Simulation summary

When an In atom (bonded to 5 O at 2.04 to 2.22 Å) in amorphous In-Ga-Zn oxide (In:Ga:Zn = 10:1:1) (defect-free, quenched sample 4) is calculated with LAK on r2SCAN geometries (remark: such values missed their lab check, which had only other elements; a learned potential made the glass; the sign means little, as η is near 1), the nuclear quadrupole interaction constant C_Q(¹¹⁵In) is 141 MHz.
We ran r²SCAN on an O atom (bonded to 1 In and 2 Ga; to 2 In and 2 Ga without the defect; 2.56 Å from the defect) at an O vacancy holding two H (charge 0; as two H on metals; the missing O was bonded to 2 In, 1 Ga and 1 Zn; nearest metals Ga at 1.7 Å, Zn at 2.1 Å, In at 2.5 Å, In at 2.8 Å and Ga at 2.9 Å) in a-InGaZnO$_{4}$ (low density, 5.53 g/cc) (remark: not checked against measurements; a learned potential made the glass; with the core hole its sign may differ) and found that its O 1s BE shift (initial state only) vs. mean O BE of the defect-free film is -0.12 eV and its initial-state O 1s core-level binding energy shift relative to the same atom in the defect-free structure is -0.19 eV.
When EtOH adsorbed on hydroxylated monoclinic ZrO2(-111), with 4.5 bridging OH per nm² (coverage 0.75 per nm², intact) is calculated with r2SCAN+rVV10 (remark: a bond of the surface opens), the shortest adsorbate–surface O–Zr distance is 2.23 angstrom, the shortest H-bond donated by the adsorbate (O–H···O, H···acceptor distance) is 1.47 angstrom, the largest change in oxygen-hydrogen bond length on adsorption is 0.090 angstrom and the largest change in carbon-oxygen bond length on adsorption is 0.010 angstrom.
We ran PBEsol ΔSCF on r2SCAN+rVV10 geometries on a Si atom (in C3H9Si; bonded to 3 C, and to Si of the surface) of the adsorbed product of the step SiMe3Cl → SiMe3* + Cl* on bare Si(100), with buckled dimers (p(2×2)) (coverage 0.85 per nm²) (remark: not checked against measurements; the product may have lower forms) and found that its ΔE$_{B}$(Si 2p3/2) relative to Si bound to one Cl and 3 C in gaseous (CH3)3SiCl is -2.07 eV.
We ran r2SCAN+rVV10 on siloxane-bridged α-quartz SiO$_{2}$(0001) with 0.7 HF/nm² adsorbed on the bare surface (1.44 nm² cell) (remark: a rebuilt layer, which a real surface needn't reach) and found that its change in the vacuum level from the unmodified surface, with potentials aligned deep in the slab is -0.02 eV.
We ran r2SCAN+SOC on LaAu (Cmcm, No. 63) (r2SCAN structure, axes a < c < b) and found that its areal ballistic conductance for transport normal to the (001) plane is 0.392 ×10¹⁵ S/m², its areal ballistic conductance for transport normal to the (100) plane is 0.425 ×10¹⁵ S/m², its areal ballistic conductance for transport normal to the (010) plane is 0.391 ×10¹⁵ S/m², its areal ballistic conductance for transport normal to the (110) plane is 0.433 ×10¹⁵ S/m², its areal ballistic conductance for transport normal to the (101) plane is 0.447 ×10¹⁵ S/m² and its areal ballistic conductance for transport normal to the (011) plane is 0.392 ×10¹⁵ S/m².
When wurtzite AlN alloyed with Y at 16.7% of the cation sites ((0001) film at +2% biaxial strain, one quasi-random Al40Y8N48 cell) is calculated with GGA-PBEsol (remark: the same calculation in r2SCAN+rVV10 missed its lab check), the kt2 (electromechanical coupling) is 16.9 %.
We ran rev-vdW-DF2//r2SCAN+rVV10 on the reaction 1/2 H2(g) → H(surface) on rearranged form of bare C54-TiSi2(001), after adsorbing 11.5 H per nm² (1.57 nm² cell) (remark: not checked against measurements; a rebuilt layer, which a real surface needn't reach) and found that its integral reaction energy at this coverage, averaged from zero coverage is -0.16 eV and its mean energy change of the reaction on going from 7.7 nm⁻² to this coverage is -0.12 eV.
When 1L-WS$_{2}$ on polar 1L-Ga$_{2}$S$_{3}$ (α-In$_{2}$Se$_{3}$ type) (2×2 on √3×√3 cells, rotated by 30°, the polar layer strained to fit, as the polar layer's dipole switches from away from WS2 to toward it) is calculated with HSE06 on r2SCAN+rVV10 geometries (remark: not checked against measurements), the change in valence band offset (WS$_{2}$ VBM minus polar-layer VBM) is -1.548 eV, the CBO change (WS$_{2}$ minus polar layer) is -1.571 eV and the change in the average electrostatic potential at the WS$_{2}$ atoms relative to that at the polar-layer atoms is 1.554 V.
We ran r2SCAN+rVV10//rev-vdW-DF2 on the adsorbate reaction HF* + O* ⟶ OH* + F* on the (211) surface of rhodium (remark: the same calculation in rev-vdW-DF2 missed its lab check; a lower minimum lies just before the saddle; the slab's lower magnetic state isn't used; the top lies below the separated reactants or products) and found that its activation energy E$_{a}$ (reference: reactants adsorbed separately) is -0.13 eV.
When NbAu$_{2}$ (P6/mmm, No. 191) (r2SCAN structure) is calculated with HSE (remark: the lattice has imaginary phonons at 295 K in one or more functionals), the average carrier speed at the Fermi level is 8.98 ×10⁵ m/s.
We ran r2SCAN+rVV10//rev-vdW-DF2 on the reaction Ta((CH3)3CN)(N(CH3)2)3* → Ta(CH3C(CH2)(CH3)N)(N(CH3)2)3* + H* on Al-terminated Al3Ta(110) (remark: the same calculation in rev-vdW-DF2 missed its lab check) and found that its reaction barrier measured from the adsorbed reactant is 1.39 eV and its TS energy vs. gas-phase reactant is -1.41 eV.